Ti-site Fe (FeTi) in rutile (TiO2) (charge -1, spin 5/2, about D2h symmetry, nucleus: Ti with 6 O at 1.92 to 2.00 Å, 2.96 Å from the atom with the most spin, mean of 2 alike) was studied in PBEsol on HSE06 geometries (remark: hardly checked against measurements for such a metal), where its isotropic part of the ⁴⁷Ti hyperfine tensor equals -0.74 MHz and its dipolar hyperfine constant T for ⁴⁷Ti (A∥ = a_iso + 2T) equals -0.19 MHz.